Calculations on tetragonal Mg5Zr4 (No. 139) with AM05 yield a calculated bandgap of 0.00 eV.

With HSE06, we obtain for Pu2Pt2In (P4/mbm) (remark: not the ground state) a calculated bandgap of 0.00 eV.

Calculations on α-KrF2 (I4/mmm) with DD-RSH-CAM yield a calculated bandgap of 9.03 eV.

Calculations on monoclinic Cu2Te2Se (No. 12) (on the lattice of Ag2Te2Se) with HSE06 yield a calculated bandgap of 0.00 eV.